DFT results

Task: estimate the DFT (r2SCAN) result for barium antimonate [P-31m].
Answer: magnitude of the Sb quadrupole coupling constant 41.7 MHz, highest-frequency Sb NQR line 12.5 MHz, principal EFG component V_zz at the O site 8.39 ×10²¹ V/m², oxygen electric field gradient (EFG) asymmetry parameter 0.97, magnitude of the O quadrupole coupling constant 5.19 MHz and highest-frequency O NQR line 1.38 MHz

Task: estimate the DFT (r2SCAN) result for Mg2MoRu [P4mm].
Answer: magnitude of the Ru quadrupole coupling constant 41.3 MHz and highest-frequency Ru NQR line 12.4 MHz